Calculated properties

compound & space group & case & functional & remark & lowest principal value of the elastic dipole tensor for q = +1, EF = E_VBM (positive = expansive) [eV] & intermediate principal value of the elastic dipole tensor (positive = expansive) for charge state +1, Fermi level at the VBM [eV] & P_max(q = +1, EF = E_VBM), largest eigenvalue of the elastic dipole tensor (positive = expansion) [eV] \\
\hline
monoclinic InGaZnO4 (indium gallium zinc oxide) & P2/m, no. 10 & (Al_{Ga} + O_{i}) complex, ordered-cation model, ground-state structure for each q & DD-r²SCAN & the supercell may bias an open shell's anisotropy; not checked against measurements & 3.4 & 6.2 & 20.1 \\